According to GGA-PBE, a (101̄0)-oriented Sc₂AlN₃ surface in P3̄m1, #164 (d_slab = 5.4 Å) has a CBM depth below vacuum of 3.08 eV.
At the MACE-MPA-0 (machine-learned potential) level, ZrHf₂TiN₄ in Cm, #8 shows a formation energy per atom of -1.78 eV/atom.
At the r²SCAN+rVV10 level, Hf₂CN in P4/mmm, #123 (remark: doubtful: it includes the strain energy of another functional's geometry) shows a formation energy referenced to the Fm3̄m phases of HfN and HfC of -74.26 meV/atom.
According to WC, a neutral Hf vacancy in HfZr4 in P-6m2 (40-atom cell, Hf-rich) (remark: doubtful: it includes the strain energy of another functional's geometry) has an E_form of 2.73 eV.